At the scalar-relativistic ωB97M-V level, an isolated neutral Se–In atom pair (lowest-lying state found, classical elastic scattering, repulsive part of the interaction, vs. relative kinetic energy) (remark: not checked against measurements) shows a momentum-transfer cross section (at 100 eV) of 4.67 Å², a momentum-transfer cross section (at 300 eV) of 3.00 Å², a momentum-transfer cross section (at 1000 eV) of 1.69 Å² and a momentum-transfer cross section (at 3000 eV) of 0.882 Å². According to scalar-relativistic r²SCAN, an isolated neutral Mo–Os atom pair (lowest-lying state found, classical elastic scattering, repulsive part of the interaction, vs. relative kinetic energy) (remark: not checked against measurements) has a momentum-transfer cross section (at 100 eV) of 4.73 Å², a momentum-transfer cross section (at 300 eV) of 3.25 Å², a momentum-transfer cross section (at 1000 eV) of 1.95 Å² and a momentum-transfer cross section (at 3000 eV) of 1.09 Å².